Task: estimate the r²SCAN result for Ta at the Σ5 (310)[001] symmetric tilt grain boundary in bcc Mo (substituting for Mo, 3.19 solute atoms per nm²) (remark: the solute's site lies off the boundary plane).
Answer: shortest Ta-Mo distance 2.68 Å, Bader charge of the Ta solute 0.62 e and expansion normal to the boundary, relative to the clean one 0.06 Å